DFT results

We ran PET-MAD-S 1.6 (machine-learned potential) on Ti3TaIn2C2 (P3m1) and found that its elastic tensor component C44 is 84.31 GPa, its Poisson's ratio νH in the Hill approximation is 0.218, its longitudinal sound velocity vl (polycrystalline) is 5.485 km/s, its vt (polycrystal) is 3.294 km/s and its θD from the mean sound velocity is 439.2 K.

When trigonal In3PAs2 (P-3m1) is calculated with r²SCAN, the elastic tensor component C44 is 43.27 GPa, the Poisson's ratio νH in the Hill approximation is 0.303, the longitudinal sound velocity vl (polycrystalline) is 4.326 km/s, the vt (polycrystal) is 2.301 km/s and the θD from the mean sound velocity is 272.3 K.

We ran EAM (force field) on WNi8 (I4/mmm) and found that its elastic tensor component C44 is 139.7 GPa, its Poisson's ratio νH in the Hill approximation is 0.336, its longitudinal sound velocity vl (polycrystalline) is 5.218 km/s, its vt (polycrystal) is 2.594 km/s and its θD from the mean sound velocity is 386.8 K.

When rhombohedral silver barium arsenide (Ag4BaAs2) (R-3m) is calculated with SevenNet-l3i5 (machine-learned potential), the elastic tensor component C44 is 10.00 GPa, the Poisson's ratio νH in the Hill approximation is 0.416, the longitudinal sound velocity vl (polycrystalline) is 2.959 km/s, the vt (polycrystal) is 1.122 km/s and the θD from the mean sound velocity is 133.7 K.